formula; space group; case; functional; remark; result
Hg₇Cd₂₄TaTe₃₂ (mercury cadmium tantalum telluride); P4̄2m, No. 111; -; r²SCAN+rVV10; the magnetic order is undecided; "maximum atomic magnetic moment μ_max 1.21 μ_B; magnetisation μ0M 0.01 T; absolute DOS spin polarization at EF 38 %; energy of the lowest non-ferromagnetic order relative to the ferromagnetic state 2 meV per magnetic atom"
Li₂PbGeS₄; I4̄2m, No. 121; neutral S vacancy; r2SCAN meta-GGA; -; change in net spin moment caused by a single vacancy 0.00 μ_B